Calculated properties

Compound, System, Theory, Remark, O K-edge XANES onset energy at σ = 0.25 Mb [eV], O K-edge absorption centroid position in the 528–548 eV window [eV], X-ray energy at which the O K-edge absorption has its only peak [eV]
amorphous-phase InGaZnO₄, "O atom (neighbours Ga at 1.81 Å (which has 4 O), Ga at 1.85 Å (4 O), Zn at 2.08 Å (4 O)), sample 5, generated by quenching, no defect introduced, smeared by 1 eV, energy axis anchored to the peak position measured for ZnO", r2SCAN with half a core hole, such values missed their lab check; a learned potential made the glass, 532.77, 538.89, 537.4